Computed values

Within HISS, an O vacancy with added N near the interface of amorphous HfO2 on amorphous SiO2 (model 2) (0.3 Å into the amorphous HfO2 from interface 1) (remark: one site in one model; a lower structure may be missing; not checked against measurements) is found to have a binding energy of N relative to a free N atom (positive if bound), charge state +2 before and after binding of 1.81 eV and a binding energy with respect to atomic N (positive = exothermic binding) at EF = EV + Eg/2 of amorphous HfO2 of 3.72 eV.